First-principles data

amorphous InGaZnO4 of low density (4.75 g/cm³), O atom (bonded to 2 In and 1 Ga; to 1 In, 1 Ga and 1 Zn without the defect; 3.49 Å from the defect) at interstitial H (charge +1; as a hydroxyl; nearest metals Ga at 2.5 Å, Ga at 2.7 Å, In at 2.8 Å, Ga at 3.3 Å and Ga at 3.9 Å) | r2SCAN (remark: such values missed their lab check; a learned potential made the glass; includes a lasting rearrangement of the glass) | ¹⁷O quadrupolar coupling constant C_Q -4.96 MHz | asymmetry η$_{Q}$ of the quadrupole coupling tensor 0.78